Simulation summary

Q: What does B3LYP-D4/C-PCM give for the sixth transition state in the aqueous cleavage of the Si-N bond of Si(NH2)2(OH)-N(SiH3)2 (a cluster model of silicon nitride) by H2F3⁻ (3 further explicit waters, etchant at 1 mol/L, associative path; at this point: Si-N breaks)?
A: The Si–N distance to the leaving group is 2.444 Å and the magnitude of the imaginary vibrational frequency is 106 cm⁻¹.

Task: estimate the B3LYP-D4/C-PCM result for the second transition state in the aqueous cleavage of the Si-N bond of Si(NHSiH3)2(NH2)-NH2 (a cluster model of silicon nitride) by H3PO4 with H3O⁺ (3 further explicit waters, etchant at 1 mol/L, its parts already together, associative path; at this point: Si-N breaks).
Answer: Si–N distance to the leaving group 2.901 Å and magnitude of the imaginary vibrational frequency 69 cm⁻¹

Task: estimate the B3LYP-D4/C-PCM result for the seventh transition state in the aqueous cleavage of the Si-N bond of Si(NH2)2(OH)-N(SiH3)2 (a cluster model of silicon nitride) by HF with H3PO4 (3 further explicit waters, etchant at 1 mol/L, its parts already together, associative path; at this point: Si-N breaks).
Answer: Si–N distance to the leaving group 2.528 Å and magnitude of the imaginary vibrational frequency 97 cm⁻¹

Task: estimate the ωB97X-D3(BJ) result for the gas-phase protolysis SiH3N(CH3)2 + HBr → SiH3Br + HN(CH3)2.
Answer: length of the reacting Si–N bond in the first reactant 1.72 Å, first-reactant Mayer bond order for the Si–N bond that undergoes reaction 1.11, Hirshfeld partial charge on the Si atom of the first reactant 0.34 e, bond distance d(H–Br) (reactant 2, reacting bond) 1.42 Å and Mayer's bond order for the reacting hydrogen-bromine bond in the second-listed reactant 0.99